DFT results

gray antimony (Sb) (-0.5% axial strain in the [11-20] direction) was studied in PET-MAD-S 1.6 (machine-learned potential), where its energy relative to the unstrained cell equals 0.123 meV/atom and its uniaxial stress, positive in tension equals -0.251 GPa.